Computed values

At the r2SCAN level, Li2BaTe2 (space group #139) shows a bulk modulus of 31 GPa.

At the r2SCAN level, Y4Ni3Zn (space group #6) shows a bulk modulus of 76 GPa.

According to r2SCAN+rVV10, Hg7Cd24AuTe32 (space group #111) has a bulk modulus of 43 GPa.

At the r2SCAN level, Ti4V7MoO28 (space group #146) shows a bulk modulus of 63 GPa.

According to r2SCAN+U, Ca3Ni2O7 (space group #36) has a bulk modulus of 127 GPa.

At the r2SCAN+rVV10 level, Ga2AlTe3 (space group #12) shows a bulk modulus of 23 GPa.

According to r2SCAN, Hf2Ni (space group #140) has a bulk modulus of 139 GPa.

According to r2SCAN, Tl2Pt5S6 (space group #14) has a bulk modulus of 73 GPa.

At the r2SCAN+U level, CaSnF6 (space group #148) shows a bulk modulus of 7 GPa.

According to r2SCAN+rVV10, BiInS (space group #62) has a bulk modulus of 32 GPa.

At the r2SCAN level, ZrNb2C3 (space group #71) shows a bulk modulus of 284 GPa.

According to r2SCAN, Tl3V5O14 (space group P31m) has a bulk modulus of 44 GPa.

At the r2SCAN level, ZrZn2Sn (space group #123) shows a bulk modulus of 103 GPa.

At the r2SCAN level, CdAlAsS (space group #160) shows a bulk modulus of 68 GPa.

According to r2SCAN, MgV2O6 (space group P-1) has a bulk modulus of 90 GPa.

According to r2SCAN, LaAuO3 (space group #57) has a bulk modulus of 116 GPa.